Calculated properties

Ga3Al4P7 (space group R3m, no. 160) (R3m order with 29% unlike pairs) was studied in HSE06 (remark: doubtful: it includes the strain energy of another functional's geometry), where its energy relative to the R3m ordering with 43% unlike pairs equals -0.568 meV atom⁻¹.